Calculated properties

Q: What does r2SCAN meta-GGA give for Ti5P3 [P63/mcm, No. 193] (remark: the magnetic order is undecided)?
A: The net magnetic moment is 0.13 μB per atom.

Q: What does r2SCAN meta-GGA give for Ca2(CN2)Cl2 [C2/m, No. 12]?
A: The shear modulus is 25 GPa and the Young's modulus is 64 GPa.

Task: estimate the HSE06 hybrid DFT result for YCuS2 [Pnma, No. 62].
Answer: theoretical band gap 2.67 eV

Q: What does r2SCAN+D4 give for LiAsO3 [C2/c, No. 15]?
A: The formation energy is -1.73 eV per atom.

Q: What does an optimally tuned hybrid give for BeB2O4 [R-3, No. 148]?
A: The theoretical band gap is 11.50 eV.

Q: What does r2SCAN meta-GGA give for Ti2AuN MAX phase?
A: The net magnetic moment is 0.00 μB per atom.

Task: estimate the HSE06 hybrid DFT result for LuSbO4 [I41md, No. 109].
Answer: theoretical least direct gap 2.69 eV

Task: estimate the r2SCAN meta-GGA result for RbCaAlF6 [F-43m, No. 216].
Answer: theoretical band gap 8.17 eV

Task: estimate the r2SCAN meta-GGA result for PaAl2 [Fd-3m, No. 227].
Answer: density 8.06 g/cm³, energy above competing phases 7 meV/atom, cohesive energy 4.85 eV/atom and states at Fermi level 1.11 per eV per atom

Q: What does a study of an altermagnet's splitting in HSE06 (with r2SCAN's k-mesh correction) give for NaLi2FeAs2 [I-42d, No. 122] (remark: from a coarse k-mesh)?
A: The mean altermagnetic splitting in HSE06 is 0.036 eV.

Q: What does r2SCAN meta-GGA give for Cs2Ta4O11 [P3m1, No. 156]?
A: The net magnetic moment is 0.00 μB per atom.

Q: What does DFT (PBE) give for Ag2CuMnO4 [C2/m, No. 12]?
A: The formation energy is -0.83 eV per atom.

Task: estimate the r2SCAN meta-GGA result for Ba2MnTeO6 [Fm-3m, No. 225].
Answer: net magnetic moment 0.00 μB per atom

Q: What does r2SCAN meta-GGA give for CsYMgCl6 [P312, No. 149]?
A: The net magnetic moment is 0.00 μB per atom.

Task: estimate the r2SCAN+rVV10 result for LuAgOSe [Ibca, No. 73].
Answer: formation energy -2.13 eV per atom

Task: estimate the r2SCAN meta-GGA result for NaLiBe2As2 [P63/mmc].
Answer: volume 17.2 Å³ per atom

Q: What does r2SCAN+rVV10 give for KNi3P [I4mm, No. 107]?
A: The volume is 14.7 Å³ per atom.

Task: estimate the r2SCANh result for SrBe4O5 [C2/c, No. 15].
Answer: volume 9.5 Å³ per atom

Q: What does r2SCAN+U give for CrV2O4(O2) [Pc, No. 7]?
A: The formation energy is -1.87 eV per atom.

Task: estimate the r2SCAN meta-GGA result for V2O5 [P21, No. 4].
Answer: formation energy -2.41 eV per atom
When V2O5 (Pmmn) is measured, the formation enthalpy is -373 kcal/mol, or -2.31 eV/atom (298 K).

Q: What does r2SCAN meta-GGA give for Ba4MnOS4 [P4/nmm]?
A: The density is 4.46 g/cm³, the energy above competing phases is 82 meV/atom and the cohesive energy is 4.84 eV/atom.

Q: What does r2SCAN meta-GGA give for Pb2HgWO6 [R3]?
A: The volume is 15.0 Å³ per atom.

Q: What does r2SCAN+rVV10 give for zincblende CuBr?
A: The formation energy is -0.30 eV per atom.
Experimentally, it has a formation enthalpy of -25.1 kcal/mol (sphalerite, 298 K).

Task: estimate the r2SCAN+D4 result for P4O9 [R-3m].
Answer: volume 13.0 Å³ per atom

Task: estimate the DFT (PBE) result for CuPt3O6 [Cmmm, No. 65].
Answer: volume 12.0 Å³ per atom

Q: What does HSE06 hybrid DFT give for LuAlO3 [Ia-3]?
A: The theoretical least direct gap is 6.38 eV, the density is 7.36 g/cm³ and the energy above competing phases is 43 meV/atom.
Measurements on LuAlO3 (perovskite, Pnma) find a density of 8.34 g/cm³ (single crystal).

Q: What does r2SCAN meta-GGA give for FeCo3P2 [P4mm]?
A: The volume is 11.0 Å³ per atom.

Task: estimate the DFT (PBE) result for NaCl-type LaN.
Answer: net magnetic moment 0.00 μB per atom

Q: What does HSE06 hybrid DFT give for LiAgI2 [I41/amd, No. 141]?
A: The theoretical band gap is 2.47 eV.

Q: What does r2SCAN+U (on a learned potential's structures, which DFT didn't relax again where its forces were small, with any size correction from that potential's own relaxations) give for Sr2ZnMoO6 [P21/c, No. 14] (ion: Sr, by: vacancy, directions: 1)?
A: The migration barrier for Sr by vacancies is 2.93 eV.

Task: estimate the r2SCAN meta-GGA result for NaTiO2F [Pnma, No. 62].
Answer: density 3.65 g/cm³, energy above competing phases 126 meV/atom and cohesive energy 5.51 eV/atom

Task: estimate the r2SCAN meta-GGA result for RbTiCuAs2 [I-4m2, No. 119].
Answer: formation energy -0.76 eV per atom